{"formula": "Ba3SrSc2Ta2O12", "sg": "P42/mcm", "xc": "an optimally tuned hybrid (PBE-based)", "tuned share of exact exchange at short range [%]": 24.3, "spread of the Wannier function that it's tuned on [Å²]": 1.48}
{"formula": "sulvanite-type copper tantalum telluride", "xc": "an optimally tuned hybrid (PBE-based)", "tuned share of exact exchange at short range [%]": 24.8, "spread of the Wannier function that it's tuned on [Å²]": 3.53}